r2SCAN+U run on NiSnB2O6 (R-3, #148), absolute temperature 600 K finished: median MFP of heat-carrying phonons = 27 nm, median group velocity of heat-carrying phonons = 3.9 km s⁻¹, median heat-carrier lifetime = 6.3 ps
r2SCAN run on CaBa2SeO6 (Fm-3m, #225), absolute temperature 600 K finished: median MFP of heat-carrying phonons = 21 nm, median group velocity of heat-carrying phonons = 2.9 km s⁻¹, median heat-carrier lifetime = 5.7 ps
r2SCAN+U run on RhCo5O8 (R-3m, #166), absolute temperature 300 K finished: median MFP of heat-carrying phonons = 210 nm, median group velocity of heat-carrying phonons = 3.8 km s⁻¹, median heat-carrier lifetime = 46 ps
r2SCAN run on BiCa2H (P4/nmm, #129), absolute temperature 300 K finished: median MFP of heat-carrying phonons = 18 nm, median group velocity of heat-carrying phonons = 2.1 km s⁻¹, median heat-carrier lifetime = 9.1 ps
r2SCAN run on monoclinic double perovskite MoCaSr2O6, absolute temperature 300 K finished: median MFP of heat-carrying phonons = 24 nm, median group velocity of heat-carrying phonons = 3.1 km s⁻¹, median heat-carrier lifetime = 6.9 ps
r2SCAN+rVV10 run on SrGe2P2 (R-3m, #166), absolute temperature 600 K finished: median MFP of heat-carrying phonons = 12 nm, median group velocity of heat-carrying phonons = 2.3 km s⁻¹, median heat-carrier lifetime = 4.7 ps
r2SCAN run on CuF3 (copper(III) fluoride) (R-3c, #167), absolute temperature 300 K finished: median MFP of heat-carrying phonons = 29 nm, median group velocity of heat-carrying phonons = 3.2 km s⁻¹, median heat-carrier lifetime = 7.9 ps
r2SCAN run on Ti3O3N2 (Cmcm), at 300 K finished: median MFP of heat-carrying phonons = 56 nm, median group velocity of heat-carrying phonons = 4.3 km s⁻¹, median heat-carrier lifetime = 9.2 ps
r2SCAN run on half-Heusler NiYSb, absolute temperature 300 K finished: median MFP of heat-carrying phonons = 24 nm, median group velocity of heat-carrying phonons = 2.6 km s⁻¹, median heat-carrier lifetime = 9.3 ps
r2SCAN+rVV10 run on MnAsS4 (C2/m, #12), absolute temperature 300 K finished: median MFP of heat-carrying phonons = 57 nm, median group velocity of heat-carrying phonons = 3.6 km s⁻¹, median heat-carrier lifetime = 13 ps
r2SCAN+U run on VO2 (vanadium dioxide) (Pnma, #62), absolute temperature 300 K finished: median MFP of heat-carrying phonons = 21 nm, median group velocity of heat-carrying phonons = 3.2 km s⁻¹, median heat-carrier lifetime = 6.2 ps
r2SCAN run on K2Na4Be2O5 (P42/mnm), at 600 K finished: median MFP of heat-carrying phonons = 10 nm, median group velocity of heat-carrying phonons = 3.2 km s⁻¹, median heat-carrier lifetime = 2.6 ps
r2SCAN+rVV10 run on trigonal tellurium, absolute temperature 300 K finished: median MFP of heat-carrying phonons = 23 nm, median group velocity of heat-carrying phonons = 1.6 km s⁻¹, median heat-carrier lifetime = 13 ps
r2SCAN run on InPdAgO4 (Imma, #74), absolute temperature 600 K finished: median MFP of heat-carrying phonons = 3.8 nm, median group velocity of heat-carrying phonons = 2.0 km s⁻¹, median heat-carrier lifetime = 2.2 ps
r2SCAN+rVV10 run on spinel MgTm2Se4, absolute temperature 300 K finished: median MFP of heat-carrying phonons = 140 nm, median group velocity of heat-carrying phonons = 1.8 km s⁻¹, median heat-carrier lifetime = 45 ps
r2SCAN+rVV10 run on CdTbCsTe3 (Cmcm, #63), absolute temperature 300 K finished: median MFP of heat-carrying phonons = 16 nm, median group velocity of heat-carrying phonons = 1.3 km s⁻¹, median heat-carrier lifetime = 12 ps